Computed values

- reaction SiI* → I* + Si* on Ni/Si-terminated NiSi(010) (axes b < a < c): rev-vdW-DF2 (remark: this method missed its lab check; the saddle is mainly another motion than the bond's breaking) E_TS − E_IS, with the adsorbed reactant as initial state 0.30 eV
- Zn-Si co-doped h-BN-like AlN (4.17% Zn, 4.17% Si of cation sites), constrained to be planar, stress-free, one quasi-random Al44Zn2Si2N48 cell: r2SCAN+rVV10 volume per cation 19.42 Å3, c/a 1.265
- gaseous Ge(NMe2), name: (dimethylamido)germanium: ωB97M-V//ωB97X-D3(BJ) energy change of the cation on relaxation from the neutral geometry -0.07 eV
- gas-phase reaction ZrCl3(OSiH3) → ZrCl3 + OSiH3: r2SCAN-D4//PBE0-D3(BJ) (remark: not checked against measurements) bond dissociation enthalpy at 298 K 534.9 kJ/mol
- L12 Al₃Sc Σ5 (310)[001] STGB containing Cl substituted for Al, 0.95 solute atoms per nm²: r2SCAN + Landauer transport (remark: this method missed its lab check on pure metals' clean boundaries; may not be converged) solute-induced increase in specific grain boundary resistance -0.020 fΩ m², AR 1.78 fΩ m², mean electron reflection probability 50.7 %, Landauer G/A 0.2856 ×10¹⁵ S/m²
- the aqueous reaction NH3 + Zr(OH)3(OZr(OH)3) → Zr(OH)3(NH2) + Zr(OH)4, undissociated molecules at 1 mol/L in pure water, no explicit solvent: ωB97M-V/C-PCM//B3LYP-D4 (remark: checked against only a few measurements) Gibbs free energy of reaction at 25 °C 80.0 kJ/mol
- reaction Ru(acac)2(CO)2* → Ru(acac)(CO)2* + acac* on Ru(0001) precovered with 1.9 acac per nm², 1.59 nm² cell, acac: acetylacetonate: harmonic transition-state theory on optB88-vdW//rev-vdW-DF2 (remark: the same calculation in rev-vdW-DF2 missed its lab check on clean surfaces' barriers; a lower path may have been missed; DFT didn't follow the whole path; may be too fast, as any rise to the separated fragments isn't counted) decadic logarithm of the forward rate coefficient in s⁻¹ at 200 °C 4.5, decadic logarithm of the forward rate coefficient in s⁻¹ at 300 °C 6.2, decadic logarithm of the forward rate coefficient in s⁻¹ at 400 °C 7.4
- formation of GeH₃Cl and GeCl(OH)₂(GeH₃) from Cl₂ and Ge(OH)₂(GeH₃)₂ in aqueous solution, undissociated molecules at 1 mol/L in pure water, no explicit solvent: ωB97M-V/SMD//B3LYP-D4 (remark: checked against only a few measurements) Gibbs free energy of reaction at 25 °C -321.3 kJ/mol, ΔE_elec of reaction -322.0 kJ/mol
- the reaction AlH2(CH3)* → AlH(CH3)* + H* on Al-terminated γ-TiAl(110): optB88-vdW//rev-vdW-DF2 (remark: the same calculation in rev-vdW-DF2 missed its lab check) E_TS − E_IS, with the adsorbed reactant as initial state 0.01 eV, E_TS − E(gas-phase reactant) -1.93 eV
- amorphous InGaZnO4 (cooled at 3 K/ps), O atom (bonded to 2 In and 2 Zn; 2.88 Å from the defect) at interstitial H (charge -1; as H on metal; nearest metals Zn at 1.6 Å, Ga at 2.0 Å, Zn at 2.2 Å, Zn at 2.8 Å and Ga at 2.9 Å): LAK on r2SCAN geometries (remark: such values missed their lab check; a learned potential made the glass; usually not the lowest form at this charge) C_Q (e²qQ/h) of ¹⁷O 3.53 MHz
- isolated slab with 8 metal-atom layers built from bulk P21/c Hf₀.₅Zr₀.₅O₂ in the (001) orientation, Hf and Zr in alternate planes, in-plane lattice relaxed, with areas as cut, bare: one-shot HSE06 on r2SCAN+rVV10 orbitals and geometries (remark: this method missed its lab check; the k-mesh can miss a band edge) ionisation potential from the bulk valence band maximum at the higher-vacuum-level face 8.68 eV, bulk-referenced ionization potential on the side with the lower vacuum level 8.50 eV
- bcc W(100) with one adsorbed Ru atom per cell, 161 Å² surface cell: PBEsol + spin-orbit coupling + Boltzmann transport (remark: the same calculation in r2SCAN missed its lab check; the bare face reconstructs in this cell) diffuse scattering fraction 1 - p (0 for specular scattering) 0.615, resistivity size-effect coefficient per surface, Δρ × t, thick-film limit 12.43 μΩ cm nm, defect cross-section for diffuse scattering 30.9 Å², added resistivity × thickness versus the clean surface, scaled to one defect per nm² 6.24 μΩ cm nm
- isolated slab with 5 metal-atom layers built from bulk P21/c HfO₂ in the (100) orientation, bare: r2SCAN+rVV10 (remark: not checked against measurements) effective coordination number in cation layer 1, counted from the surface with the higher vacuum level 5.3, effective coordination number in cation layer 2, counted from the surface with the higher vacuum level 6.7, effective coordination number in cation layer 3, counted from the surface with the higher vacuum level 6.8, effective coordination number in cation layer 4, counted from the surface with the higher vacuum level 6.8, effective coordination number in cation layer 5, counted from the surface with the higher vacuum level 4.8
- amorphous multicomponent oxide with In, Ga and Zn cations in a mole ratio of 3:1:2, O atom (bonded to 1 In and 3 Zn; 3.05 Å from the defect) at interstitial H (charge -1; as a hydroxyl; nearest metals Zn at 2.2 Å, In at 2.4 Å, In at 2.6 Å, In at 2.7 Å and Ga at 3.0 Å): HSE06 on r2SCAN geometries (remark: such values missed their lab check; a learned potential made the glass; metals trap two of the electrons, and in HSE06 such forms are almost never as stable as charge +1) C_Q (e²qQ/h) of ¹⁷O -1.65 MHz
- a shorted capacitor of polar (Pca21) HfO2 (001) between Co-ended CoSi2(001) electrodes, 8 cation planes thick, fluorite-type CoSi2 strained to fit the film, abrupt single-domain model, polarization counted from cubic fluorite: r2SCAN+rVV10 (remark: this method missed its lab check; the electrode is strained by up to 5.6%; includes any change in the interface's bonding) electron barrier change ΔΦ_n upon polarization switching (away from the electrode minus toward it) -1.25 eV, n-type SBH difference between polarization states (away from minus toward the electrode, scaled to large film thickness) -0.97 eV, effective interfacial screening length -0.078 angstrom
- trinickel silicide in Pm3̄m, #221, B in an interstitial position, most stable site, B next to 6 Ni: r2SCAN (remark: rough, from a coarse k-mesh) Ω_rel 9.8 Å3